With DD-r²SCANH, we obtain for Ba2SrMoO6 in Fm-3m a calculated minimum direct energy gap of 4.275 eV. With PBE0, we obtain for BeSe in No. 136 a calculated band-gap energy of 4.47 eV. Experiment gives BeSe (F-43m) a band gap of 4.0 eV. Calculations on MgCd3S2Se2 in No. 160 with DSH yield a calculated minimum direct energy gap of 1.594 eV. With HSE06, we obtain for Co3Ir in P-6m2 a cell volume per atom of 12.8 Å3/atom. With MS-B86bl, we obtain for Mo2Cr3Fe in No. 166 (at 8 GPa) a cell volume per atom of 12.2 Å3/atom. With LDA, we obtain for K4H4TeS3 in No. 1 (remark: doubtful: it includes the strain energy of another functional's geometry) an E_f of -0.71 eV/atom. With PBE0, we obtain for InSbS3 in No. 36 (+1.2% uniaxial strain along [010]) a calculated band-gap energy of 1.77 eV. With r²SCAN, we obtain for Ba2SrMg in P4/mmm a density of states within about 0.2 eV of the Fermi energy of 1.167 states/eV per atom, a mean carrier speed at the Fermi energy of 2.736 10⁵ m/s, a Drude ħω_p (rms average over x, y and z) of 2.552 eV, a bare in-plane plasma frequency ωp,ab of 2.639 eV, an unscreened plasma frequency along c of 2.368 eV and a (ρλ)_avg over directions of 27.15 10⁻¹⁶ Ω m². Calculations on AsNbO4 in No. 36 with r²SCAN yield a cell volume per atom of 13.1 Å3/atom. Calculations on In4AlN2As3 in R3m with HSE06 yield a cell volume per atom of 21.7 Å3/atom. With PBEsol, we obtain for Pb7Se2Te5 in No. 12 an a-axis lattice constant of 14.89 angstrom, a b of 4.487 angstrom, a length of lattice vector c of 13.45 angstrom, a mass density of 8.342 g cm⁻³, a mean nearest-neighbor separation of 3.126 angstrom and a β angle of the conventional unit cell of 95.92 °. With PBEsol+D3, we obtain for chalcopyrite CdSiP2 a cell volume per atom of 20.5 Å3/atom. With PBEsol, we obtain for Ti2NbCuAl4 in No. 47 a density of states within about 0.2 eV of the Fermi energy of 0.498 states/eV per atom, a Voigt–Reuss–Hill shear modulus of 79.84 GPa, a Hill Young's modulus EH of 198.7 GPa, a Poisson's ratio (Voigt–Reuss–Hill average) of 0.244, a speed of sound (longitudinal, polycrystalline) of 6.925 km/s and a transverse acoustic velocity vT in polycrystalline form of 4.029 km/s. Calculations on ZnAt2 in No. 137 with PET-MAD-S 1.6+D3(BJ) (machine-learned potential) yield an E_f of -0.67 eV/atom. With PBEsol, we obtain for Ag2In2SnSb in P-4m2 a ρ0λ within the basal plane of 12.44 10⁻¹⁶ Ω m², a ρλ figure of merit for c-axis transport of 12.45 10⁻¹⁶ Ω m² and a Poisson's ratio (Voigt–Reuss–Hill average) of 0.460. With r²SCAN, we obtain for CdMg3S3Se in No. 160 a cell volume per atom of 24.2 Å3/atom.